We ran r2SCAN on Al3CuLa (space group I4mm) and found that its electrons per atom (filled shells, La 5d) is 2.4, its band centre from the Fermi level (filled shells, La 5d) is -2.07 eV, its electrons per atom (filled shells, La 4f) is 0.1, its band centre from the Fermi level (filled shells, La 4f) is -1.65 eV, its electrons per atom (filled shells, Cu 3d) is 9.7 and its band centre from the Fermi level (filled shells, Cu 3d) is -3.56 eV.